First-principles data

V-W-Cr compound V5W4Cr (P4/mmm, #123), (101) surface, 11.8 Å slab / r2SCAN / calculated band gap: 0.00 eV
Cs4Au2Cu2TeSe2S (P1, #1) / vdW-DF-cx / ΔH_f: -0.75 eV/atom
L12 ScGa3, substitutional Sn on the Ga site, 1 out of 24 / r2SCAN / unit-cell parameter a: 4.106 Å / doped-site bond distance d_avg, averaged over the 12 nearest neighbours: 2.967 Å / relative change in mean atomic volume: 2.044 %
Rh-Pd-In compound RhPd2In4 (I4/mmm, #139), neutral Rh antisite on the In site, vs. pure elements, 28 atoms/cell / PBEsol / formation enthalpy: 0.73 eV